Simulation summary

r2SCAN gives Be7SiN6 in Pmm2 a volume of 7.1 Å³/atom.
r2SCAN+rVV10 predicts that HgBS in P-3m1 has a volume of 17.6 Å³/atom.
r2SCAN+rVV10 gives SnGe2Te3 in P3m1 a volume of 29.7 Å³/atom.
r2SCAN gives Pa2PbC in P4/nmm a volume of 22.6 Å³/atom.
r2SCAN gives NbMoGeAs3 in Cm a volume of 17.6 Å³/atom.
HSE06 gives SrSn2P2 in R-3m a volume of 26.1 Å³/atom.
HSEsol gives K2V4O10(TeO3) in P1 a volume of 18.1 Å³/atom.
PBEsol predicts that CaRe4B4 in P42/n has a volume of 12.6 Å³/atom.